DFT results

crystal & symmetry & system & theory & avg. NN distance r_NN [Å] & average distance from the Ag site to the atoms in its nearest-neighbour shell [Å] \\
\hline
Ag3 Cl5 Fr2 & C2/m, no. 12 & in the Fr2Na3Cl5 lattice & HSE06 & 2.838 & 2.861 \\